Computed values

r2SCAN+U predicts that ScMn3Bi4O12 (C2, no. 5) has a P_s of 0.0 μC cm⁻² and a switching energy barrier ΔE (upper limit) of 47.3 meV atom⁻¹.

r2SCAN meta-GGA gives TiPb3O5 (P21, no. 4) a 44 component of the elastic stiffness tensor in Voigt notation of 21.6 GPa, a 55 component of the elastic stiffness tensor in Voigt notation of 26.2 GPa, a 66 component of the elastic stiffness tensor in Voigt notation of 29.7 GPa, a 15 component of the elastic stiffness tensor in Voigt notation of 6.4 GPa, a 25 component of the elastic stiffness tensor in Voigt notation of 1.2 GPa and a 35 component of the elastic stiffness tensor in Voigt notation of 3.1 GPa.

r2SCAN+rVV10 predicts that CdHg2Se3 (Cc, no. 9) has a Hg-projected mean phonon frequency of 57 cm⁻¹, a Cd-projected mean phonon frequency of 97 cm⁻¹ and a Se-projected mean phonon frequency of 146 cm⁻¹.

r2SCAN+rVV10 predicts that Pt2IrO6 (C2/m) (at 300 K) has a percentage ratio of third-order to harmonic forces under classical thermal sampling of 12, a four-phonon scattering as a percentage of all scattering of heat-carrying phonons of 6 and a percentage contribution of tunneling to thermal conductivity of 0.00.

r2SCAN + spin-orbit coupling predicts that MgScRhO4 (Imma) has an undoped electrical conductivity over relaxation time at 900 K of 0.0014 ×10¹⁸ per Ω m s.

HSE06 + spin-orbit coupling predicts that n-type carriers in HgAg2SiTe2Se2 (C2, no. 5) has a S at carrier concentration 1e+18 cm⁻³ and T = 600 K of -351 μV/K, a S at carrier concentration 1e+19 cm⁻³ and T = 600 K of -179 μV/K and a S at carrier concentration 1e+20 cm⁻³ and T = 600 K of -109 μV/K.

HSE06 + spin-orbit coupling predicts that hole carriers in CaAl2O4 (calcium monoaluminate) (P21/m, no. 11) has a S at carrier concentration 1e+18 cm⁻³ and T = 600 K of 661 μV/K, a S at carrier concentration 1e+19 cm⁻³ and T = 600 K of 463 μV/K, a S at carrier concentration 1e+20 cm⁻³ and T = 600 K of 266 μV/K and a S at carrier concentration 1e+21 cm⁻³ and T = 600 K of 103 μV/K.

r2SCAN meta-GGA predicts that Pd2La2O5 (P42/m, no. 84) has an rms displacement of La along c at 298 K of 0.070 angstrom, a 298 K rms displacement ⟨u_⊥c²⟩^(1/2) of lanthanum atoms of 0.070 angstrom, an rms displacement of Pd along c at 298 K of 0.059 angstrom, a 298 K rms displacement ⟨u_⊥c²⟩^(1/2) of palladium atoms of 0.065 angstrom, an rms displacement of O along c at 298 K of 0.073 angstrom and a 298 K rms displacement ⟨u_⊥c²⟩^(1/2) of oxygen atoms of 0.080 angstrom.

r2SCAN + spin-orbit coupling gives n-type carriers in AlCdCuTe3 (Cm, no. 8) a S at carrier concentration 1e+18 cm⁻³ and T = 600 K of -404 μV/K, a S at carrier concentration 1e+19 cm⁻³ and T = 600 K of -242 μV/K, a S at carrier concentration 1e+20 cm⁻³ and T = 600 K of -158 μV/K and a S at carrier concentration 1e+21 cm⁻³ and T = 600 K of -51 μV/K.

r2SCAN meta-GGA predicts that AuPt2S4 (P2/m, no. 10) has a phonon contribution to the Helmholtz free energy (T = 50 K) of 40 meV atom⁻¹, a phonon contribution to the Helmholtz free energy (T = 100 K) of 36 meV atom⁻¹, a phonon contribution to the Helmholtz free energy (T = 200 K) of 19 meV atom⁻¹, a phonon contribution to the Helmholtz free energy (T = 298 K) of -8 meV atom⁻¹, a phonon contribution to the Helmholtz free energy (T = 600 K) of -132 meV atom⁻¹ and a phonon contribution to the Helmholtz free energy (T = 1000 K) of -354 meV atom⁻¹.

r2SCAN+U and PBEsol+U gives spinel Sc2FeS4 a centre of the most intense infrared absorption band of 232 cm⁻¹, a band strength A of the most intense IR absorption of 3116 km/mol, a sum of infrared (IR) band intensities of 4772 km/mol and an ω_LO,max of 388 cm⁻¹.

r2SCAN meta-GGA gives ZrBaGe2O7 (C2, no. 5) an ω_LO,max of 872 cm⁻¹.

r2SCAN meta-GGA predicts that CuBO2 (I-42d, no. 122) (temp. 300 K) has a κ_L along a in a single 100 nm grain of 4.2 W/(m·K), a lattice thermal conductivity κ_L of an individual 100 nm crystallite along the b axis of 4.2 W/(m·K) and a lattice thermal conductivity κ_L of an individual 100 nm crystallite along the c axis of 4.6 W/(m·K).

r2SCAN and r2SCAN+rVV10 gives Sn2SeS (Pmn21) a refractive index for light polarized along the a axis of 3.855, a n (E ∥ b) of 3.680 and a refractive index n_c (E ∥ c) of 3.590.

r2SCAN+rVV10 predicts that h-boron nitride (temp. 600 K) has a κ_L,a of 180 W/(m·K), a κ_lat (b axis) of 180 W/(m·K) and a κ_L along c of 3.7 W/(m·K).

r2SCAN + spin-orbit coupling predicts that electrons in LaCuOSe (P4/nmm) has a max. power factor/τ (T = 300 K) of 5.1 ×10¹⁰ W/(m K² s), a max. power factor/τ (T = 600 K) of 12 ×10¹⁰ W/(m K² s) and a max. power factor/τ (T = 900 K) of 28 ×10¹⁰ W/(m K² s).